[rVV10] HfSbTe4 (space group C2/m), ultrathin sheet, 2 layers: DOS near EF (about ±0.2 eV) = 0.469 states/eV per atom
[DFT-HSE06] BaAgGaGe2 (space group I-4m2), (100) facet, 9.2 Å film: theoretical band gap = 0.00 eV
[DFT-PBEsol] TiAgAl2 (space group P4mm), neutral Al vacancy (next to 4 Ag and 8 Al), 32-atom cell: DOS near EF (about ±0.4 eV) = 0.576 states/eV per atom
[MACE-MPA-0 (machine-learned potential)] Sr3PtIn3Sn2 (space group P-62m): ΔEf = -0.61 eV atom⁻¹
[DFT-r2SCAN] A15 trimolybdenum silicide (space group Pm-3n), Cu replacing Mo (CuMo), 1 in 24: cell parameter a = 4.878 angstrom, mean distance between the dopant and its 14 nearest neighbours = 2.819 angstrom, ΔV_atom/V_atom = -0.424 %
[DFT-HSE06] PdCu2Sn2 (space group P-6m2), (11-20) facet, 6.6 Å film: DOS near EF (about ±0.2 eV) = 0.347 states/eV per atom
[DFT-HSE06] Ru2Ir2CuAl3 (space group R-3m): DOS near EF (about ±0.2 eV) = 0.439 states/eV per atom
[MS1] Ta2NbC3 (space group P-3m1), (10-10) facet, 10.9 Å film: work function φ = 4.12 eV
[DFT-r2SCAN] Ti3Pt2NiGe3 (space group P3m1): theoretical max. energy gap near EF = 0.912 eV, theoretical highest occupied to lowest unoccupied eigenvalue gap = 0.912 eV
[DFT-HSE06] GaAl3As4 (space group I-42m), neutral vacant Al site (VAl) (site 2 of 2), 32-atom cell (remark: doubtful): theoretical max. energy gap near EF = 1.481 eV [experiment: undoped Ga0.25Al0.75As (alloy, F-43m): band gap 2.0 eV (300 K, indirect, Schottky barrier photoresponse)]
[DFT-PBEsol] Hf3ZrC2Te2 (space group P3m1): DOS near EF (about ±0.4 eV) = 0.237 states/eV per atom
[DFT-HSE06] Au4AgGa (space group P2/m): DOS near EF (about ±0.4 eV) = 0.245 states/eV per atom
[DFT-PBEsol] Ir3Co4Pt (space group P4mm): DOS near EF (about ±0.4 eV) = 1.302 states/eV per atom, electron spin polarization in an energy window around EF = -15.61 %, largest local spin magnetic moment μ_spin = 1.726 Bohr magnetons
[DFT-r2SCAN] Ti4C3Ge MAX phase, In replacing Ge (InGe), 25% In: DOS near EF (about ±0.4 eV) = 0.274 states/eV per atom
[DFT-PBEsol] Ba4CaF10 (space group I4/m): C33 = 104.8 GPa, C44 = 24.14 GPa, Poisson's ratio (Hill) = 0.322, polycrystalline longitudinal elastic wave velocity vl = 4.565 km/s, shear sound speed (polycrystalline) = 2.338 km/s, Debye temperature derived from elastic moduli = 297.7 K
[PET-OMat-S (machine-learned potential)] Ba2MgAu (space group P4/mmm): ΔEf = -0.36 eV atom⁻¹
[DFT (LDA)] La3Si2C2 (space group I4/mmm), (100) facet, 5.7 Å film: work function φ = 3.47 eV
[DFT-PBEsol] CaInF6 (space group Fm-3m), (001) facet, 12.9 Å film: work function φ = 9.63 eV
[DFT-HSE06] HfPd4In3 (space group I4/mmm), (100) facet, 4.6 Å film: theoretical band gap = 0.00 eV
[DFT-r2SCAN] Rb2MgHF3, film with its surfaces parallel to the (100) planes, about 10 Å thick ({100} on the underlying tetragonal axes), with K for the outermost Rb: conduction band minimum below the vacuum level = 0.40 eV
[DFT-HSE06] Rh2NiZn3 (space group P-3m1), (10-10) facet, 7.2 Å film: DOS near EF (about ±0.2 eV) = 0.519 states/eV per atom
[HSEsol] NbRuP (space group Pnma), (001) facet, 7.1 Å film: theoretical band gap = 0.00 eV
[DFT-HSE06] LiLuSTe (space group P3m1), I replacing Te (ITe), 1 in 9: theoretical max. energy gap near EF = 2.237 eV, largest local spin magnetic moment μ_spin = 0.083 Bohr magnetons
[r²SCAN+rVV10] MoSTe (space group Pnma), Sb substituting for S, 1 in 8: ΔE_sub = 2.49 eV
[PET-OMAD-S (machine-learned potential)] Ti3ZnCN (space group P-3m1), neutral vacant N site (VN), 48-atom cell, from the pure elements: formation energy = 3.91 eV
[DFT-r2SCAN] Zr5Ru4Ni (space group P4/mmm), (110) surface, 4.5 Å film (remark: doubtful): DOS near EF (about ±0.2 eV) = 0.621 states/eV per atom
[DFT-PBEsol] SnAg (space group P63/mmc): DOS near EF (about ±0.4 eV) = 0.378 states/eV per atom
[DFT (LDA)] ScNiCu (space group I4mm): DOS near EF (about ±0.2 eV) = 0.731 states/eV per atom, mean carrier speed at the Fermi energy = 3.280 10⁵ m/s
[PBEsol+DMFT] Fe2PtPd (space group P4/mmm): max. long-lived d moment (PM state) = 2.750 Bohr magnetons, maximum instantaneous local moment of a d shell = 2.908 Bohr magnetons
[DFT-r2SCAN] NbMoCr2C2 (space group P4mm): atomic volume = 11.2 Å³/atom
[MS-PBEl] 1T-titanium diselenide, Ge replacing Se (GeSe), 1 in 18: DOS near EF (about ±0.4 eV) = 0.368 states/eV per atom
[EAM (force field)] Fe6Co (space group I4/mmm): C44 = 120.5 GPa, Poisson's ratio (Hill) = 0.306, polycrystalline longitudinal elastic wave velocity vl = 5.868 km/s, shear sound speed (polycrystalline) = 3.101 km/s, Debye temperature derived from elastic moduli = 455.4 K